At the PBE level, orthorhombic ZnSiN2 (uniaxial [100] strain of +1.5%) shows a harmonic mean of the directional hole effective masses of 1.155 m₀, an energy difference ΔE with respect to the unstrained lattice of 2.018 meV/atom and a uniaxial stress σ (positive in tension) of 4.540 GPa. According to PBEsol, In3Ga2AlN6 (space group Cm) has a harmonic mean of the directional hole effective masses of 0.274 m₀. At the PBE level, NaLaHf2O6 (space group P4/mmm) (same cell size and shape as NaLaTi2O6) (remark: doubtful) shows a harmonic mean of the directional hole effective masses of 0.778 m₀. According to r2SCAN, an atomically thin sheet of Sb2STe2 (remark: doubtful) has a harmonic mean of the directional hole effective masses of 3.575 m₀. According to PBE, GaAlO3 (space group Cm) has a harmonic mean of the directional hole effective masses of 3.464 m₀. At the WC level, chalcopyrite ZnGeP2 (space group I-42d) (uniaxial [001] strain of +0.5%) shows a harmonic mean of the directional hole effective masses of 0.219 m₀, an energy difference ΔE with respect to the unstrained lattice of 0.135 meV/atom and a uniaxial stress σ (positive in tension) of 0.461 GPa. In the lab, unstrained ZnGeP2 (chalcopyrite, I-42d) shows a hole mass of 0.5 m_e. At the r2SCAN level, HfGeSiO6 (space group P2) (remark: doubtful) shows a harmonic mean of the directional hole effective masses of 2.578 m₀. At the r2SCAN+rVV10 level, TaOCl3 (space group P42/mnm) (under 1.5 GPa) shows a harmonic mean of the directional hole effective masses of 1.433 m₀. According to PBEsol, YInN2 (space group Cm) (+2.4% biaxial strain in the (010) plane) has a harmonic mean of the directional hole effective masses of 0.543 m₀ and an average of the two in-plane principal stresses (tension taken as positive) of 7.752 GPa. At the PBEsol+D3(BJ) level, Se (space group P3121) ((0001)-plane biaxial strain: +1.5%) (remark: doubtful: the gap is so narrow that the bands may be inverted) shows a harmonic mean of the directional hole effective masses of 0.138 m₀. Experimentally, unstrained Se (trigonal, P3121) has a hole mass of 1.4 m_e (density-of-states). According to LDA, PbHgTe2 (space group R3m) ((0001)-plane biaxial strain: +2.4%) has a harmonic mean of the directional hole effective masses of 0.433 m₀. According to LDA, Pb6S5Se (space group P-3m1) (remark: doubtful) has a harmonic mean of the directional hole effective masses of 0.122 m₀. According to GFN1-xTB (tight binding), ordered MoS0.25Se1.75 (space group P3m1) ((0001)-plane biaxial strain: -0.8%) (remark: doubtful: it relaxed to a cell whose proportions differ from the given one's by over 8%) has a harmonic mean of the directional hole effective masses of 1.466 m₀, an energy difference ΔE with respect to the unstrained lattice of 1.254 meV/atom and an average of the two in-plane principal stresses (tension taken as positive) of -1.277 GPa. According to PBEsol, ordered In0.5Ga0.5N (space group R-3m) has a harmonic mean of the directional hole effective masses of 0.596 m₀. At the PBE level, ordered Hg0.5Zn0.5S (space group Cm) ((001)-plane biaxial strain: +1.6%) shows a harmonic mean of the directional hole effective masses of 0.175 m₀, an energy difference ΔE with respect to the unstrained lattice of 2.748 meV/atom and an average of the two in-plane principal stresses (tension taken as positive) of 1.216 GPa. According to PBEsol+D3, Al3PAs2 (space group Cmc21) (+3% uniaxial strain along [010]) has a harmonic mean of the directional hole effective masses of 0.329 m₀. According to GLLB-SC, Al2Te3 (space group R3) has a harmonic mean of the directional hole effective masses of 0.475 m₀. At the r2SCAN level, Zn2SnSiO6 (space group R3) (+1.2% biaxial strain in the (0001) plane) shows a harmonic mean of the directional hole effective masses of 2.547 m₀, an energy difference ΔE with respect to the unstrained lattice of 4.159 meV/atom and an average of the two in-plane principal stresses (tension taken as positive) of 5.390 GPa. At the PBE level, LiBiTi2O6 (space group P4/mmm) (remark: doubtful) shows a harmonic mean of the directional hole effective masses of 1.513 m₀. According to PBEsol, InGa2P3 (space group I-4m2) (uniaxial [100] strain of -2.4%) has a harmonic mean of the directional hole effective masses of 0.189 m₀, an energy difference ΔE with respect to the unstrained lattice of 4.759 meV/atom and a uniaxial stress σ (positive in tension) of -2.950 GPa. At the rVV10 level, GeBi3SbTe7 (space group P3m1) shows a harmonic mean of the directional hole effective masses of 0.087 m₀, a GH of 21.94 GPa, a VRH-averaged elastic modulus E of 54.71 GPa, an elastic stiffness constant C11 of 72.04 GPa and an elastic stiffness constant C12 of 18.06 GPa. At the PBE level, Rb2Se5 (space group P212121) shows a harmonic mean of the directional hole effective masses of 1.482 m₀. According to r2SCAN, YAlBN3 (space group P3m1) has a harmonic mean of the directional hole effective masses of 0.936 m₀. At the GLLB-SC level, BaMgF2Br2 (space group Cm) (remark: doubtful) shows a harmonic mean of the directional hole effective masses of 1.301 m₀. According to GLLB-SC, InGa2Al3P6 (space group Pm) (+1.5% biaxial strain in the (010) plane) has a harmonic mean of the directional hole effective masses of 0.363 m₀. According to PBE, Sc4InAl3N8 (space group C2/m) (uniaxial [100] strain of +0.5%) has a harmonic mean of the directional hole effective masses of 0.460 m₀, an energy difference ΔE with respect to the unstrained lattice of 0.203 meV/atom and a uniaxial stress σ (positive in tension) of 1.202 GPa. At the r2SCAN+rVV10 level, ordered In0.5Al0.5P (space group R3m) (uniaxial [11-20] strain of +2.4%) shows a harmonic mean of the directional hole effective masses of 0.288 m₀, an energy difference ΔE with respect to the unstrained lattice of 4.335 meV/atom and a uniaxial stress σ (positive in tension) of 2.508 GPa. According to optB88-vdW, rock-salt MgS (space group Fm-3m) has a harmonic mean of the directional hole effective masses of 0.513 m₀. According to r2SCAN+D3(BJ), rhombohedral Bi2Se3 (space group R-3m) has a harmonic mean of the directional hole effective masses of 0.143 m₀. Experiment gives it a hole mass of 0.25 m_e (1e+19 carriers per cm³, density-of-states, p-type, approximate). According to r2SCAN, Mg2Cd6S3Se5 (space group Cm) ((001)-plane biaxial strain: -2%) has a harmonic mean of the directional hole effective masses of 0.419 m₀, an energy difference ΔE with respect to the unstrained lattice of 5.054 meV/atom and an average of the two in-plane principal stresses (tension taken as positive) of -1.415 GPa. At the PBEsol level, LaYH6O6 (space group P-6) (same cell size and shape as YInH6O6) shows a harmonic mean of the directional hole effective masses of 0.977 m₀. According to SCAN, 4H-GeC (space group P63mc) ((0001)-plane biaxial strain: +1%) has a harmonic mean of the directional hole effective masses of 0.371 m₀, an energy difference ΔE with respect to the unstrained lattice of 3.314 meV/atom and an average of the two in-plane principal stresses (tension taken as positive) of 4.949 GPa.